At the binary-encounter-Bethe (BEB) theory on Hartree-Fock orbitals with an ωB97M-V threshold level, gaseous Ru(CO)4(NMe3) (name: tetracarbonyl(trimethylamine)ruthenium) (remark: not checked against measurements; Hartree-Fock's electronic state may differ from DFT's) shows a peak total electron-impact ionization cross section of 25.4 Å² and an electron energy at the peak of the ionization cross section of 86 eV.
At the binary-encounter-Bethe (BEB) theory on Hartree-Fock orbitals with an ωB97M-V threshold level, gaseous RuOF2 (name: difluorooxoruthenium) (remark: not checked against measurements; Hartree-Fock's electronic state may differ from DFT's) shows a peak total electron-impact ionization cross section of 7.09 Å² and an electron energy at the peak of the ionization cross section of 112 eV.
At the binary-encounter-Bethe (BEB) theory on Hartree-Fock orbitals with an ωB97M-V threshold level, gaseous SiCl3(OPh) (name: trichloro(phenoxy)silane) (remark: not checked against measurements) shows a peak total electron-impact ionization cross section of 23.9 Å² and an electron energy at the peak of the ionization cross section of 76 eV.
At the binary-encounter-Bethe (BEB) theory on Hartree-Fock orbitals with an ωB97M-V threshold level, gaseous TaCl5(OH2) (name: aquapentachlorotantalum) (remark: not checked against measurements; Hartree-Fock's electronic state may differ from DFT's) shows a peak total electron-impact ionization cross section of 20.6 Å² and an electron energy at the peak of the ionization cross section of 74 eV.
At the binary-encounter-Bethe (BEB) theory on Hartree-Fock orbitals with an ωB97M-V threshold level, gaseous RhF(CO)3 (name: tricarbonylfluororhodium) (remark: not checked against measurements; Hartree-Fock's electronic state may differ from DFT's) shows a peak total electron-impact ionization cross section of 13.1 Å² and an electron energy at the peak of the ionization cross section of 100 eV.
At the binary-encounter-Bethe (BEB) theory on Hartree-Fock orbitals with an ωB97M-V threshold level, gaseous AuCl(CO) (name: carbonylchlorogold) (remark: not checked against measurements; Hartree-Fock's electronic state may differ from DFT's) shows a peak total electron-impact ionization cross section of 11.0 Å² and an electron energy at the peak of the ionization cross section of 80 eV.
According to binary-encounter-Bethe (BEB) theory on Hartree-Fock orbitals with an ωB97M-V threshold, gaseous AlMe2(NHtBu) (name: (tert-butylamido)dimethylaluminium) (remark: not checked against measurements) has a peak total electron-impact ionization cross section of 21.8 Å² and an electron energy at the peak of the ionization cross section of 73 eV.
According to binary-encounter-Bethe (BEB) theory on Hartree-Fock orbitals with an ωB97M-V threshold, gaseous MoCpMe(CO)3 (name: tricarbonyl(cyclopentadienyl)(methyl)molybdenum) (remark: not checked against measurements; Hartree-Fock's electronic state may differ from DFT's) has a peak total electron-impact ionization cross section of 25.9 Å² and an electron energy at the peak of the ionization cross section of 81 eV.
According to binary-encounter-Bethe (BEB) theory on Hartree-Fock orbitals with an ωB97M-V threshold, gaseous MeNH2 (name: methylamine) has a peak total electron-impact ionization cross section of 5.69 Å².
According to binary-encounter-Bethe (BEB) theory on Hartree-Fock orbitals with an ωB97M-V threshold, gaseous RuO2Br (name: bromodioxoruthenium) (remark: not checked against measurements; Hartree-Fock's electronic state may differ from DFT's) has a peak total electron-impact ionization cross section of 10.0 Å² and an electron energy at the peak of the ionization cross section of 83 eV.
According to binary-encounter-Bethe (BEB) theory on Hartree-Fock orbitals with an ωB97M-V threshold, gaseous Ta(O)H2 (name: dihydridooxotantalum) (remark: not checked against measurements; Hartree-Fock's electronic state may differ from DFT's) has a peak total electron-impact ionization cross section of 6.84 Å² and an electron energy at the peak of the ionization cross section of 74 eV.
According to binary-encounter-Bethe (BEB) theory on Hartree-Fock orbitals with an ωB97M-V threshold, gaseous Cu(O2CH)2 (name: bis(formato)copper) (remark: not checked against measurements; its ionization threshold is unsure; Hartree-Fock's electronic state may differ from DFT's) has a peak total electron-impact ionization cross section of 11.1 Å² and an electron energy at the peak of the ionization cross section of 104 eV.